Computed values

Compound & Symmetry & System & Functional & Remark & Result \\
\hline
F on O's site in amorphous In-Ga-Zn oxide (In:Ga:Zn = 2:3:1) & - & at an O site originally bonded to Ga at 1.95 Å, Ga at 2.12 Å, In at 2.13 Å, In at 2.30 Å & r2SCAN & a learned potential made the glass; not checked against measurements; one site in one model & O vacancy filling energy relative to ½F₂ (q = 0 empty, q = +1 filled, EF at the CBM, negative if exothermic) -4.93 eV; O vacancy filling energy relative to ½F₂ (q = +2 empty, q = +1 filled, EF at the CBM, negative if exothermic) -4.75 eV \\
Zn substituting for Mo at the (112)[1-10] symmetric tilt grain boundary in C11b MoSi2 & - & 4.89 solute atoms per nm² & PBEsol + Landauer transport & the same calculation in r2SCAN missed its lab check on pure metals' clean boundaries; the solute changed the boundary's structure; the functionals differ widely on the added resistance; may not be converged; sensitive to the cell, as the crystal has few channels & ΔRA relative to the clean boundary -5.5 fΩ m²; Sharvin-corrected specific resistance 8.19 fΩ m²; mean electron reflectivity 54.2 %; Landauer conductance divided by cross-sectional area 0.06618 ×10¹⁵ S/m² \\
bare monoclinic HfO2(001) & - & surface Hf atom (bonded to 5 O, and to Cl of the adsorbate; 0.9 Å below the adsorbate-free surface's top heavy atom; one of 2 alike) beside reacted TiCl4 (split into Cl3Ti (on Hf and O) and Cl (on Hf)), coverage 0.95 per nm² & HSE06 ΔSCF on r2SCAN+rVV10 geometries & its lab check passed, but had no case like this; the surface is metastable, as it has a lower form; its calibration, in a metal, may not carry over; other products may be lower; less sure for a transition metal in a compound & Hf 4f7/2 XPS peak position on a binding-energy scale zeroed at the adsorbate-free surface's vacuum level and calibrated with one measured line 21.96 eV \\
gas-phase dissociative ionization e⁻ + GaMe2(OtBu) → GaMe(OtBu) + CH3⁺ + 2 e⁻ & - & - & B2GP-PLYP-D3(BJ)//ωB97X-D3(BJ) & not checked against measurements & 0 K thermochemical limit for the reaction 12.87 eV \\
Hf₀.₇₅Zr₀.₂₅O₂ (polar orthorhombic Pca2₁) doped with Al on 12.5% of the cation sublattice and charge-balanced by vacancies on 3.12% of O sites & - & stress-free, one quasi-random Hf21Zr7Al4O62 cell & HSE06 & not checked against measurements & calculated E_gap (counting any defect levels) 5.51 eV \\
reaction Ru(cyclo[C(CH2CH3)CCHCHCH])(EtCp)* → Ru(EtCp)* + cyclo[C(CH2CH3)CCHCHCH]* on Ru(10-15) & - & - & rev-vdW-DF2 & the barrier may be too low, as DFT didn't follow the whole path & Ru-C bond length in the transition state (breaking bond) 2.60 Å; ν‡ (magnitude of the imaginary frequency, fixed slab) 76 cm⁻¹; q_Bader(ads) at the TS -0.56 e; ZPE difference between transition state and initial state 0.00 eV \\
TiI4 adsorbed on Si-terminated C54-TiSi2(111) precovered with 8.8 Si per nm² & - & 1.36 nm² cell & RPBE//rev-vdW-DF2 & the same calculation in rev-vdW-DF2 missed its lab check on clean surfaces; an adsorbed state may be short-lived & adsorption energy relative to that on the clean surface (positive = destabilized) 0.28 eV \\
Hf₀.₅Zr₀.₅O₂ (polar orthorhombic Pca2₁) doped with Mg on 3.12% of the cation sublattice and charge-balanced by vacancies on 1.56% of O sites & - & stress-free, one quasi-random Zr16Hf15MgO63 cell, lowest unconstrained path found for polarization reversal in 32 formula units & HSE06 on r2SCAN+rVV10 geometries & not checked against measurements; its saddle is one of uniform reversal & ΔEsw (switching barrier) 43.8 meV per formula unit \\
otherwise bare Si(001)-(2×1) & - & reaction PH* → P* + H* (decomposition of an adsorbed fragment; the group's H moves to a surface Si atom that is bonded to its site) bridging neighbouring atoms of two dimers in one row (Si and Si), 2.36 nm² cell & r2SCAN+rVV10 & not checked against measurements; the surface rearranged as it relaxed & reaction energy to the product at the most stable site found -1.30 eV \\
amorphous InGaZnO4 of low density (4.75 g/cm³) & - & Zn atom (bonded to 3 O and 1 H; to 4 O without the defect; 1.68 Å from the defect) at interstitial H (charge -1; as H on metal; nearest metals Zn at 1.6 Å, Zn at 1.7 Å, Ga at 3.7 Å, In at 3.8 Å and Zn at 3.9 Å) & HSE06 on r2SCAN geometries & such values missed their lab check; a learned potential made the glass; usually not the lowest form at this charge; includes a lasting rearrangement of the glass & C_Q(⁶⁷Zn) 13.1 MHz \\
organosilicate glass (SiCOH) with CH2 as a quarter of its bridges (modelled as Si32C16O48H32) & - & reaction Si-O + H2O → Si-OH + H-O of one molecule with one Si-O bond, at one 1.62 Å bond picked for a low product, with the attacked Si bonded to 4 O, and the leaving O to 2 Si at an angle of 162° to the bond & r2SCAN+rVV10 & not checked against measurements; the glass is a bond-switching model & pre-reactive complex energy relative to the separated reactants (free molecule and empty glass) -0.44 eV \\
monoclinic Ga₂O₃ & - & nitrogen at the oxygen position (NO), on the O site with 4 Ga neighbours at a mean 2.01 Å, net spin 1 μB at charge 0 and 0 μB at charge -1, in a metastable form at charge 0 & HSE06 & such values missed their lab check & emission FWHM at 0 K for electron capture in charge state 0 0.59 eV \\
intermetallic Li₂MgIn & Fm3̄m, no. 225 & - & r2SCAN + Boltzmann transport & this method missed its lab check & carrier mean free path of the electrons at 295 K, as the ρλ product over the electron-phonon resistivity 13.3 nm; λe (current-weighted, T = 295 K) 14.1 nm \\
a-In-Ga-Zn-O (In:Ga:Zn = 3:2:1) containing an O_i defect & - & at a site where it rests at charge 0 as a peroxide ion, with O bonded to In at 2.12 Å, In at 2.18 Å, and O bonded to In at 2.19 Å, In at 2.25 Å & HSE06 & a learned potential made the glass; not checked against measurements, and a related check on crystals missed; the RPA puts such levels lower in energy; one site in one model & (−2/0) CTL below the CBM 0.60 eV \\
single Al adatom at a B-type step on Al(111) with Si in every other edge site & - & - & transition-state theory on PBEsol with r2SCAN+rVV10's prefactor & the same calculation in r2SCAN+rVV10 missed its lab check on barriers; the added element's arrangement is assumed; only a scale, as the barrier is under 3 kT & Γ_hop per path for step descent at 25 °C 1.2e+12 s⁻¹; Γ_hop per path for step descent at 100 °C 1.4e+12 s⁻¹; Γ_hop per path for step descent at 250 °C 1.7e+12 s⁻¹; Γ_hop per path for step descent at 400 °C 1.9e+12 s⁻¹ \\
scandium germanide ScGe & Cmcm, no. 63 & r2SCAN structure, axes c < a < b & r2SCAN + Boltzmann transport with a constant mean free path & this method missed its lab check; so anisotropic that a polycrystal's value can lie far from the mean & apparent carrier conc. n_Hall at 295 K (from magnitude of avg. RH) 2.39 ×10²² cm⁻³; Hall-effect mobility at 295 K per nm of carrier mean free path 1.65 cm2/V·s \\
gaseous Pt(OAc)2⁺ & - & doublet, cation of: bis(acetato)platinum & ωB97X-D3(BJ) & - & Hirshfeld charge on Pt 0.74 e; Hirshfeld charge on each acetato ligand 0.13 e; Hirshfeld spin population on the Pt atom 0.74; Hirshfeld spin population on each acetato ligand 0.13 \\
CaGa2Al2 & I4/mmm & r2SCAN structure & LAK + Boltzmann transport with a constant mean free path & the same calculation in r2SCAN missed its lab check; the mean Hall coefficient's sign depends on the scattering that is assumed; so anisotropic that a polycrystal's value can lie far from the mean & ordinary low-field Hall coefficient RH for B ∥ a at 295 K (negative for electrons) 1.34 ×10⁻¹⁰ m³/C; low-field ordinary Hall coefficient RH at 295 K for B ∥ c -2.59 ×10⁻¹⁰ m³/C; direction-averaged ordinary low-field Hall coefficient RH at 295 K (negative for electrons) 0.032 ×10⁻¹⁰ m³/C \\
Al(acac)Cl₂ adsorbed on Al/Sc-terminated Al₃Sc(111) & - & acac: acetylacetonate & rev-vdW-DF2 & this method missed its lab check & surface binding energy of the adsorbate, Eb (negative if bound) -1.88 eV; formation energy relative to Al(s), CH₄(g), H₂O(g), HCl(g) and H₂(g) -0.79 eV \\
the reaction OH* → H* + O* on Si-terminated Mo5Si3(110) & - & - & harmonic transition-state theory on optB88-vdW//rev-vdW-DF2 & the same calculation in rev-vdW-DF2 missed its lab check on barriers & log10(kf/s⁻¹) at 200 °C 4.0; log10(kf/s⁻¹) at 300 °C 5.6; log10(kf/s⁻¹) at 400 °C 6.7; log10 kb (s⁻¹ per site, unit coverages) at 300 °C -1.4 \\
amorphous In-Ga-Zn oxide (In:Ga:Zn = 1:2:1) & - & Zn atom (bonded to 4 O; 3.59 Å from the defect) at an O vacancy holding one H (charge +1; as H on metal; the missing O was bonded to 3 Ga; nearest metals Ga at 1.9 Å, Ga at 2.3 Å, Ga at 2.3 Å, Zn at 2.5 Å and Ga at 3.4 Å) & LAK on r2SCAN geometries & such values missed their lab check; a learned potential made the glass & C_Q(⁶⁷Zn) 33.6 MHz \\
intermetallic Ti₂Rh & I4/mmm, no. 139 & averaged over orientations, single crystal with fully diffuse surfaces & RPBE + a Boltzmann size-effect model & not checked against measurements; its bulk resistivity comes from a calculation that missed its lab check & thin-film resistivity at 295 K and 5 nm thickness 27.1 μΩ cm; thin-film resistivity at 295 K and 10 nm thickness 19.9 μΩ cm; thin-film resistivity at 295 K and 20 nm thickness 15.9 μΩ cm; thin-film resistivity at 295 K and 50 nm thickness 13.5 μΩ cm \\
A15 Mo₃Pt & Pm3̄n, no. 223 & r2SCAN structure & r2SCAN & the lattice has imaginary phonons at 295 K in one or more functionals & mean Fermi velocity vF 4.44 ×10⁵ m/s \\
bare copper(111) & - & reaction MoO2Cl2 → MoO2Cl* + Cl* at a full inhibitor layer of acetic acid (bound by AcOH → C2H3O2* + ½ H2; 6.7 per nm²), less one molecule per cell,, 1.48 nm² cell, gas at 10 Pa & transition-state theory on optB88-vdW//r2SCAN+rVV10 & not checked against measurements; from a constrained structure, not a true saddle; the inhibitors move aside, over an unknown barrier; the top may be a constrained point on the way into the layer; with estimated vibrations & base-10 logarithm of the unimolecular rate constant from the adsorbed state in s⁻¹ at 400 °C 9.5; log10 kr (reverse reaction, kr in s⁻¹) at 400 °C 7.7; log10 of the forward turnover frequency in s⁻¹ at 400 °C, neglecting the reverse reaction 1.3 \\
(011̄2) surface of InF₃ & - & reaction InBr* + F* + HBr(g) → InBr2* + HF(g) at a top In atom (originally bonded to 6 F), 1.17 nm² cell & RPBE//r2SCAN+rVV10 & not checked against measurements; a state may be metastable & energy change on ligand uptake 0.14 eV \\
methylated amorphous SiO2 (a model of SiOCH), with 2.8 Si-CH3 and 1.4 OH per nm² & - & reaction O-H* + Ru(cymene)(chd) → O-Ru(chd)(cymene·H)* (Ru(cymene)(chd) = (1,3-cyclohexadiene)(p-cymene)ruthenium) at a full inhibitor layer of acetic acid (bound by AcOH + OH* → C2H3O2* + H2O; 0.7 per nm²), 1.45 nm² cell, gas at 10 Pa & transition-state theory on r2SCAN+rVV10 & not checked against measurements; an unconfirmed saddle; one patch of a glass that a learned potential made; the slab may have a lower form; with estimated vibrations & log10 of the first-order pre-exponential factor for reaction of the adsorbed species in s⁻¹ at 250 °C 11.9; base-10 logarithm of the unimolecular rate constant from the adsorbed state in s⁻¹ at 250 °C -8.1 \\
parallel-aligned MoSe₂ bilayer with the top layer shifted halfway from AbA BcB to AbA CaC stacking & - & sites lettered from the bottom, anions in capitals & rev-vdW-DF2 & not checked against measurements; sensitive to the choice of valence shells & E − E(AbA BcB) 17.40 meV per unit cell; interlayer spacing d (between the facing atomic planes) 3.276 Å \\
third transition state in the aqueous cleavage of the Si-N bond of Si(NH2)(OH)2-NH2 (a cluster model of silicon nitride) by water & - & 3 further explicit waters, in pure water, associative path; at this point: 2 H transfers & ωB97M-V/SMD//B3LYP-D4 & - & Wiberg bond order (WBO) of the silicon–nitrogen bond to the leaving group 0.43; intrinsic atomic orbital (IAO) charge on the Si center 1.81 e; IAO-derived partial atomic charge on the N being displaced -0.76 e \\
Co & P6₃/mmc, no. 194 & Sn on Co's site at the basal ⟨a⟩ edge dislocation, Burgers vector 1/3⟨11-20⟩, line along ⟨1-100⟩, glide plane (0001), one defect per 8.7 Å of line & RPBE & - & bulk value of the shortest Sn bond length 2.61 Å; Löwdin charge of Sn in the bulk -0.69 e; Hirshfeld moment on the Sn atom in the bulk crystal 0.11 μ_B \\
dissociative electron ionisation of an isolated GaFI₂ molecule into GaFI⁺, atomic iodine and 2 outgoing electrons & - & - & ωB97M-V//ωB97X-D3(BJ) & not checked against measurements & 0 K thermochemical limit for the reaction 10.85 eV \\
one HF molecule on free-standing monolayer h-BN with a ten-atom hole (two fused rings) whose 8 rim atoms each carry one H & - & the relaxed defect's two sides differ, and one is called the upper & r2SCAN+rVV10 & r2SCAN+rVV10 missed its lab check on the few such cases measured & adsorption energy (in its physisorption well on the upper side, negative if bound) -0.350 eV; barrier to pass through the sheet from its physisorption well on the upper side 0.046 eV \\
ordered Hf₀.₅Zr₀.₅O₂ & Pc, no. 7 & vacancy-hydrogen pair (V_Hf–Hᵢ), polar orthorhombic phase, Hf and Zr in alternate (001) planes, charge -1, atom: O with 1 O at 1.48 Å, 1 Hf at 2.13 Å and 2 Zr at 2.26 to 2.76 Å, 2.1 Å from the defect & PBEsol ΔSCF on r2SCAN geometries & such values missed their lab check & oxygen 1s core-electron binding energy minus its value at the same site in the defect-free lattice 1.95 eV; O 1s binding energy minus its site-averaged value in the defect-free lattice 1.72 eV \\